Formula; Space group; Case; Method; Result
L12 Ni3Sn; Pm-3m; -; PBEsol+DMFT; "highest long-lived on-site d-electron moment in the paramagnetic (PM) phase 0.093 Bohr magnetons; largest instantaneous d-shell magnetic moment 0.986 Bohr magnetons; quasi-particle mass in units of the bare band mass 1.607"
LaRhP; P63/mmc; -; PBEsol+DMFT; "highest long-lived on-site d-electron moment in the paramagnetic (PM) phase 0.063 Bohr magnetons; largest instantaneous d-shell magnetic moment 1.185 Bohr magnetons; quasi-particle mass in units of the bare band mass 1.079"
W2MoC2Si; Amm2; -; PBEsol+DMFT; "highest long-lived on-site d-electron moment in the paramagnetic (PM) phase 0.195 Bohr magnetons; largest instantaneous d-shell magnetic moment 1.751 Bohr magnetons; quasi-particle mass in units of the bare band mass 1.107"
Fe3Si; Fm-3m; -2.4% uniaxial strain along [001], other dimensions held; PBEsol+DMFT; "highest long-lived on-site d-electron moment in the paramagnetic (PM) phase 2.316 Bohr magnetons; largest instantaneous d-shell magnetic moment 2.590 Bohr magnetons"
ZrCo2Zn; I4/mmm; constrained to the VCo2Zn lattice; PBEsol+DMFT; "highest long-lived on-site d-electron moment in the paramagnetic (PM) phase 0.042 Bohr magnetons; largest instantaneous d-shell magnetic moment 1.346 Bohr magnetons; quasi-particle mass in units of the bare band mass 1.235"
HfRuCoAl; F-43m; on the lattice of HfRuIrAl; PBEsol+DMFT; "highest long-lived on-site d-electron moment in the paramagnetic (PM) phase 0.000 Bohr magnetons; largest instantaneous d-shell magnetic moment 1.428 Bohr magnetons; quasi-particle mass in units of the bare band mass 1.299"
Ni3Pb; Pm-3m; constrained to the Pt3Pb lattice; PBEsol+DMFT; "highest long-lived on-site d-electron moment in the paramagnetic (PM) phase 0.308 Bohr magnetons; largest instantaneous d-shell magnetic moment 1.019 Bohr magnetons; quasi-particle mass in units of the bare band mass 2.680"
LuAlNb2O8; Cm; -; PBEsol+DMFT; "highest long-lived on-site d-electron moment in the paramagnetic (PM) phase 0.000 Bohr magnetons; largest instantaneous d-shell magnetic moment 1.373 Bohr magnetons"
CrB4; Immm; biaxial ε_∥ = +1.6%, (001) plane; PBEsol+DMFT; "highest long-lived on-site d-electron moment in the paramagnetic (PM) phase 0.044 Bohr magnetons; largest instantaneous d-shell magnetic moment 1.792 Bohr magnetons; quasi-particle mass in units of the bare band mass 1.113"
1T-MoTe2; P-3m1; -; PBEsol+DMFT; "highest long-lived on-site d-electron moment in the paramagnetic (PM) phase 0.136 Bohr magnetons; largest instantaneous d-shell magnetic moment 1.838 Bohr magnetons; quasi-particle mass in units of the bare band mass 1.166"
MoAlB4; P6/mmm; -; PBEsol+DMFT; "highest long-lived on-site d-electron moment in the paramagnetic (PM) phase 0.144 Bohr magnetons; largest instantaneous d-shell magnetic moment 1.718 Bohr magnetons; quasi-particle mass in units of the bare band mass 1.087"
Ta2BeNb3; R-3m; -; PBEsol+DMFT; "highest long-lived on-site d-electron moment in the paramagnetic (PM) phase 0.084 Bohr magnetons; largest instantaneous d-shell magnetic moment 1.734 Bohr magnetons; quasi-particle mass in units of the bare band mass 1.062"
NbAl3; P4/mmm; -; PBEsol+DMFT; "highest long-lived on-site d-electron moment in the paramagnetic (PM) phase 0.087 Bohr magnetons; largest instantaneous d-shell magnetic moment 1.720 Bohr magnetons; quasi-particle mass in units of the bare band mass 1.049"
CuO; P42/mmc; -1.2% uniaxial strain parallel to [001]; PBEsol+DMFT; "highest long-lived on-site d-electron moment in the paramagnetic (PM) phase 0.828 Bohr magnetons; largest instantaneous d-shell magnetic moment 0.936 Bohr magnetons"
Ta5NbC4; P4/m; -; PBEsol+DMFT; "highest long-lived on-site d-electron moment in the paramagnetic (PM) phase 0.070 Bohr magnetons; largest instantaneous d-shell magnetic moment 1.664 Bohr magnetons; quasi-particle mass in units of the bare band mass 1.020"
HfNi2Si2; I4/mmm; -; PBEsol+DMFT; "highest long-lived on-site d-electron moment in the paramagnetic (PM) phase 0.048 Bohr magnetons; largest instantaneous d-shell magnetic moment 0.963 Bohr magnetons; quasi-particle mass in units of the bare band mass 1.137"